crystal, space group, system, method, remark, energy of substitution [eV]
AgRhMg₄, P4/mmm, "Li_Ag defect, 1 in 4", PET-OMat-S (machine-learned potential), -, 0.27
1T''-NbTe₂, -, "Na_Nb defect (site 2 of 2), 1 in 9", SOGGA, doubtful: it includes the strain energy of another functional's geometry, 1.79
PdSe6Br2, P-1, "Cl substituting for Br, 1 in 6", MACE-MPA-0+D3(BJ) (machine-learned potential), -, -0.08
GeSi3C3Sn, Pm, "As substituting for Sn, 1 in 4", hybrid DFT (HSE06), doubtful: it includes the strain energy of another functional's geometry, 0.94
In₄As₃Sb, I4̄2m, "Si_As defect (site 2 of 2), 1 in 12", MACE-MPA-0 (machine-learned potential), -, 1.08
NbW2MoS8, P1, "Ta substituting for W (site 1 of 2), 1 in 6", HSE06+D3(BJ), doubtful: it includes the strain energy of another functional's geometry, -0.66
BaZnAl3, I4mm, "Ge substituting for Al (5-fold site), 1 in 15", hybrid DFT (HSE06), -, -0.51
Mg2Hg2ZnS5, Cm, "I substituting for S (next to 2 Hg, 1 Mg and 1 Zn), 1 in 15", DFT (PBEsol), -, 1.06